First-principles data

## the reaction cyclo[C(CHO)CHCHCHCH]* + O* → cyclo[C(CO)CHCHCHCH]* + OH* on Rh(100)
RPBE//rev-vdW-DF2 results
activation barrier with respect to the separately adsorbed reactants: 0.91 eV

## the reaction ZrCp2Cl2* + Al(CH3)2* → ZrCp2Cl* + Al(CH3)2Cl* on Al-terminated D023-ZrAl3(110)
rev-vdW-DF2 results
remark: this method missed its lab check; only an estimate, as no saddle converged
activation barrier with respect to the separately adsorbed reactants: 0.53 eV

## c-[CCHCHCHCHCH]* + O* → c-[CCCHCHCHCH]* + OH* on Ir(100)
rev-vdW-DF2 results
remark: this method missed its lab check; the barrier may be too low, as DFT didn't follow the whole path
activation barrier with respect to the separately adsorbed reactants: 0.79 eV

## reaction Ru(cymene)(chd)* + O* → Ru(cyclo[C(C(CH3)2)CHCHC(CH3)CHCH])(chd)* + OH* on Ru(0001) precovered with 7.5 O per nm², 1.59 nm² cell, chd: 1,3-cyclohexadiene, cymene: p-cymene
r2SCAN+rVV10//rev-vdW-DF2 results
remark: the same calculation in rev-vdW-DF2 missed its lab check on clean surfaces' barriers; includes a transfer of charge that depends on the cell, and is probably overstated
activation barrier with respect to the separately adsorbed reactants: 0.92 eV

## the reaction Mo(C6H6)(CO)3* + O* → Mo(cyclo[CCHCHCHCHCH])(CO)3* + OH* on Mo(110) precovered with 9.1 O per nm², 1.75 nm² cell
rev-vdW-DF2 results
remark: this method missed its lab check on clean surfaces' barriers; the barrier may be far too high, as the path may not begin at the reactant's lowest pose
activation barrier with respect to the separately adsorbed reactants: 2.88 eV

## reaction SiBr* + H* → HBr* + Si* on Mo/Si-terminated tetragonal MoSi2(110)
r2SCAN+rVV10//rev-vdW-DF2 results
remark: the same calculation in rev-vdW-DF2 missed its lab check; the path's real top is probably higher; only an estimate, as no saddle converged
activation barrier with respect to the separately adsorbed reactants: 1.26 eV